formula & case & theory & remark & ¹⁷O quadrupolar coupling constant C_Q [MHz] & η (EFG) \\
\hline
Ga-Zn-O in the amorphous phase (Ga:Zn at. ratio 5:1) & O atom (bonded to 3 Ga; 2.90 Å from the defect) at interstitial H (charge +1; as a hydroxyl; nearest metals Ga at 2.5 Å, Zn at 2.6 Å, Ga at 2.8 Å, Ga at 3.4 Å and Zn at 3.5 Å) & r2SCAN & such values missed their lab check; a learned potential made the glass; includes a lasting rearrangement of the glass & 6.39 & 0.47 \\
amorphous In-Ga-Zn-O (In:Ga:Zn = 1:1:4) & O atom (bonded to 1 In and 3 Zn; 3.00 Å from the defect) at interstitial H (charge -1; as a hydroxyl; nearest metals Zn at 2.4 Å, Zn at 2.5 Å, Ga at 2.5 Å, Ga at 2.8 Å and In at 3.2 Å) & r2SCAN & such values missed their lab check; a learned potential made the glass; it may ionize in a larger cell; metals trap two of the electrons, and in HSE06 such forms are almost never as stable as charge +1; includes a lasting rearrangement of the glass & -2.71 & 0.24 \\
InGaZnO4 (amorphous, quench rate = 3 K/ps) & O atom (bonded to 2 Ga and 2 Zn; 3.20 Å from the defect) at an O vacancy (charge 0; the missing O was bonded to 2 In, 1 Ga and 1 Zn; nearest metals Zn at 1.5 Å, In at 1.9 Å, Ga at 2.1 Å, In at 3.0 Å and Ga at 3.6 Å) & r2SCAN & such values missed their lab check; a learned potential made the glass; includes a lasting rearrangement of the glass & 3.16 & 0.89 \\
amorphous In-Ga-Zn-O (In:Ga:Zn = 3:2:1) & O atom (bonded to 1 In, 1 Ga and 1 Zn; 2.90 Å from the defect) at an O vacancy (charge 0; the missing O was bonded to 2 In and 2 Ga; nearest metals In at 2.1 Å, In at 2.1 Å, Ga at 2.1 Å, Ga at 2.4 Å and In at 3.5 Å) & r2SCAN & such values missed their lab check; a learned potential made the glass & 4.54 & 0.69 \\